Calculated properties

At the r2SCAN level, SnIn2Ca [No. 123] shows a density of 6.19 g/cm³, an energy above competing phases of 39 meV/atom, a cohesive energy of 2.94 eV/atom and a states at Fermi level of 0.44 per eV per atom. According to r2SCAN, ZrNiGa [P-62m] has a density of 7.82 g/cm³, an energy above competing phases of -45 meV/atom, a cohesive energy of 5.09 eV/atom and a states at Fermi level of 0.29 per eV per atom. At the r2SCAN+rVV10, averaged at 300 K level, InBr [Fm-3m] shows a mean hole mass of 0.29 mₑ. According to PBEsol, NbTi2O2N3 [No. 63] has an electronic permittivity of 10.76, a lowest optical vibration at Γ of 116 cm⁻¹, a highest vibration at Γ, with the longitudinal shift of 818 cm⁻¹, a static birefringence of 4.31 and a lowest polar vibration of 157 cm⁻¹. According to r2SCAN+rVV10, Mg2BaF6 [No. 123] (remark: without LO-TO splitting) has a highest zone-center phonon frequency of 495 cm-1. According to r2SCAN, SrMgBiH [P3m1] has a density of 5.40 g/cm³ and an energy above competing phases of 39 meV/atom. According to r2SCAN+rVV10, PdBr2 [No. 12] has a net magnetic moment of 0.00 μB/atom. According to r2SCAN, Sc3ErO6 [No. 24] (no spin) has a volume of 12.5 Å³/atom.